| crystal | case | theory | remark | ²H QCC (C_Q) [MHz] | η (EFG) |
|---|---|---|---|---|---|
| amorphous In-Zn oxide (In:Zn = 1:3) | H atom (neighbours Zn at 1.67 Å (which has 3 O), In at 2.02 Å (4 O); nearest O at 2.77 and 2.84 Å) at an O vacancy holding one H (charge +1; as H on metal; the missing O was bonded to 1 In and 3 Zn; nearest metals Zn at 1.8 Å, In at 2.1 Å, Zn at 2.5 Å, Zn at 2.6 Å and Zn at 2.9 Å) | DFT-r2SCAN | such values missed their lab check, which had only other elements; a learned potential made the glass | 0.055 | 0.25 |
| amorphous multicomponent oxide with In, Ga and Zn cations in a mole ratio of 3:2:1 | H atom (neighbours In at 1.78 Å (which has 5 O), In at 2.17 Å (5 O); nearest O at 2.21 and 2.50 Å) at interstitial H (charge -1; as H on metal; nearest metals In at 1.8 Å, In at 2.2 Å, Zn at 2.8 Å, In at 3.2 Å and Ga at 3.4 Å) | HSE06 on r2SCAN geometries | such values missed their lab check, which had only other elements; a learned potential made the glass; usually not the lowest form at this charge | 0.050 | 0.36 |